Relaxed structures from a DFT study of Al on B's site next to Be on B's site in BN (P63/mmc); at the measured lattice

They can include metastable forms, forms that only their symmetry keeps from distorting, and reference structures, such as a clean host or a free molecule. Many lattices were held, and may come from another functional. Learned potentials proposed many of the starting structures, and made any amorphous part.

A supercell with the defect (1 Al, 82 B, 1 Be and 84 N atoms, charge +1, net moment 2 μB), relaxed in HSE06:
168
Lattice="-8.764 6.5056 -6.661 -8.764 6.5056 6.661 8.764 6.5056 -6.661" pbc="T T T"
N 0.038 11.614 -11.611
B -1.22 12.346 -11.592
N -1.222 13.771 -11.615
B -3.744 9.394 -8.363
B -1.241 9.398 -8.373
N -4.994 10.116 -8.351
N -2.492 10.117 -8.36
B -6.245 9.393 -8.348
B 1.263 9.395 -8.344
B 3.768 9.396 -8.335
N 0.012 10.118 -8.348
N 2.516 10.119 -8.338
B -4.993 11.562 -8.331
B -2.492 11.564 -8.335
B 0.008 11.563 -8.334
N -6.245 12.285 -8.321
N -3.743 12.286 -8.323
N -1.24 12.286 -8.329
B -6.243 13.731 -8.311
B -3.742 13.731 -8.315
B -1.242 13.732 -8.326
N -4.994 14.454 -8.31
N -2.491 14.454 -8.32
B -4.994 15.899 -8.316
N -6.247 16.622 -8.315
N -6.233 5.068 -4.988
N -3.734 5.064 -5
N -1.238 5.063 -4.999
N 1.262 5.067 -4.997
N 3.755 5.114 -4.972
B -7.468 5.811 -4.975
B -4.98 5.787 -5
B -2.486 5.785 -5.002
B 0.009 5.785 -4.994
B 2.496 5.812 -4.97
B 5.01 5.843 -4.951
N -7.474 7.245 -4.986
N -4.98 7.231 -4.996
N -2.487 7.23 -4.994
N 0.006 7.229 -4.984
N 2.501 7.247 -4.956
B -8.724 7.964 -4.979
B -6.224 7.959 -5.001
B -3.733 7.955 -5.007
B -1.24 7.954 -4.991
B 1.249 7.958 -4.965
B 6.276 7.97 -4.951
N -8.724 9.393 -4.987
N -6.223 9.397 -5.007
N -3.733 9.398 -4.997
N -1.242 9.398 -4.986
N 1.247 9.395 -4.953
B -9.982 10.092 -4.976
B -7.471 10.113 -5.001
B -4.978 10.125 -5.009
B -2.487 10.125 -4.996
B 0.003 10.123 -4.969
N -9.971 11.52 -4.979
N -7.465 11.547 -4.993
N -4.978 11.568 -5.007
N -2.488 11.568 -4.993
N 0 11.566 -4.963
B -6.224 12.289 -4.999
B -3.732 12.295 -5.004
B -1.244 12.294 -4.979
N -6.216 13.738 -4.998
N -3.732 13.739 -5.004
N -1.245 13.739 -4.977
B -4.975 14.464 -5.005
B -2.488 14.464 -4.995
N -7.494 15.916 -4.956
N -4.986 15.91 -4.999
B -6.237 16.631 -4.985
N 6.278 5.165 -4.932
N 5.013 7.269 -4.944
B 3.752 7.967 -4.946
N 3.752 9.397 -4.944
B 2.494 10.108 -4.938
B -8.707 12.268 -4.947
B -7.47 14.447 -4.942
N -10.014 16.037 -4.913
B -8.72 16.686 -4.938
N -8.667 13.684 -4.843
Be -9.99 14.473 -4.683
N -10.004 14.454 -1.765
B -2.488 2.891 -1.672
B 0.017 2.889 -1.673
N -3.743 3.616 -1.673
N -1.237 3.613 -1.673
N 1.267 3.612 -1.675
B -6.256 5.053 -1.683
B -3.743 5.052 -1.673
B -1.228 5.052 -1.673
B 1.271 5.055 -1.665
N -7.5 5.781 -1.678
N -4.996 5.782 -1.678
N -2.489 5.782 -1.665
N 0.016 5.78 -1.663
B -7.509 7.223 -1.686
B 0.025 7.222 -1.657
N -8.751 7.949 -1.679
N -1.237 7.95 -1.654
N 1.267 7.949 -1.65
N -6.247 7.95 -1.686
B -11.256 9.394 -1.666
B -8.754 9.395 -1.682
B -6.254 9.4 -1.69
B -1.231 9.401 -1.668
B 1.269 9.395 -1.652
N -12.507 10.117 -1.667
N -10.002 10.117 -1.679
N -7.497 10.118 -1.692
N -4.994 10.121 -1.693
N -2.49 10.122 -1.685
N 0.012 10.118 -1.657
B -15.01 11.563 -1.67
B -12.508 11.562 -1.687
B -10.003 11.562 -1.695
B -7.499 11.566 -1.693
B -4.995 11.578 -1.698
B -2.489 11.578 -1.69
B 0.015 11.568 -1.667
N -13.759 12.285 -1.687
N -11.255 12.285 -1.708
N -8.75 12.286 -1.698
N -6.246 12.29 -1.693
N -3.742 12.291 -1.686
N -1.239 12.29 -1.674
B -13.76 13.73 -1.7
B -11.26 13.729 -1.726
B -8.749 13.73 -1.721
B -6.247 13.737 -1.683
B -3.742 13.74 -1.675
B -1.237 13.737 -1.671
N -15.01 14.454 -1.691
N -12.507 14.453 -1.714
N -7.499 14.456 -1.687
N -4.995 14.459 -1.672
N -2.49 14.459 -1.668
B -5.03 7.208 -1.623
B -2.455 7.208 -1.617
B -3.742 9.438 -1.635
N -3.742 7.953 -1.385
Al -3.74 7.967 0.621
N -5.108 7.149 1.384
N -2.416 7.079 1.441
N -3.718 9.588 1.354
B -5.04 5.747 1.603
B -2.479 5.672 1.62
B -6.281 7.937 1.57
N -6.237 9.407 1.566
B -7.496 10.125 1.639
B -5.006 10.191 1.554
B -2.492 10.258 1.61
N -2.487 2.894 1.698
B -3.754 3.593 1.704
N -6.279 5.036 1.718
N -3.763 5.025 1.656
B -7.519 5.781 1.704
N -7.528 7.23 1.698
B -8.766 7.958 1.689
N -11.25 9.403 1.664
N -8.749 9.404 1.665
B -12.5 10.124 1.659
B -10 10.124 1.664
N -7.499 5.78 4.994
B -7.498 7.227 4.984
N -8.75 7.95 4.992
